Computed values

| Compound | Space group | System | Functional | Remark | Result |
|---|---|---|---|---|---|
| ZrTaNbSi6 | P2 | - | PW91 | - | density of states within about 0.2 eV of the Fermi level 0.226 states/eV per atom |
| tetragonal SnP | - | -3% biaxial strain in the (001) plane, other dimensions held | DFT (PBE) | - | density of states within about 0.2 eV of the Fermi level 0.233 states/eV per atom; mean Fermi velocity 13.95 10⁵ m/s; energy relative to the unstrained cell 28.82 meV/atom; mean in-plane stress, positive in tension -7.371 GPa |
| hcp Pd | P6_3/mmc, hexagonal | - | AM05 | doubtful | density of states within about 0.2 eV of the Fermi level 2.468 states/eV per atom |
| Mo3Si | Pm-3n, cubic | on the lattice of Cr3Si | DFT (PBE) | doubtful | density of states within about 0.2 eV of the Fermi level 0.403 states/eV per atom |